DFT results

Formula  Symmetry  Case  Method  Remark  Result
Cs₂CuMnCl₆ (100)  I4/mmm  14.4 Å thick layer  DFT (r2SCAN)  -  total magnetic moment per atom 0.40 μ_B/atom
Sc₃Pt₇Si₄  P1̄  Hf(Sc) defect (16-fold site), substitution level 1/6  mBEEF  -  density of states within about 0.4 eV of the Fermi energy 0.453 states/eV per atom
SrCuAs (112̄0)  P6̄m2  8.3 Å thick layer  DFT (LDA)  -  ionisation energy 3.53 eV
Pd₂Au₄In₃ (001)  C2/c  10.2 Å thick layer  MS-B86bl  -  work function φ 4.53 eV
Co₄Ni (010)  Immm  3.5 Å thick layer  DFT-PBEsol  -  total magnetic moment per atom 1.59 μ_B/atom
LiYbPb  -  (11-20) film, about 10 Å thick, with Au for the outermost Li  HISS  doubtful: this k-mesh is coarse for a metal  work function φ 4.04 eV
Y₈CP₃Se₃  R3̄m  -  optB88-vdW  -  density of states within about 0.4 eV of the Fermi energy 0.486 states/eV per atom
Ge₂O₃  -  V(Ge)⁰ defect (3-fold site) in a sheet, supercell size: 30 atoms, chemical potential limit: Ge-rich  GAM  -  formation energy 3.36 eV